First-principles data

- Janus PtSSe [No. 156], sheet, 3 ML: r2SCAN (remark: doubtful) ionization potential 5.84 eV
- Sc2AlN3 [No. 164], C-on-N substitution (CN) (next to 3 Al and 3 Sc), substituted fraction x = 1/12: PBE (remark: doubtful) total magnetic moment per cell 0.185 μ_B, largest atomic spin magnetic moment 0.062 μ_B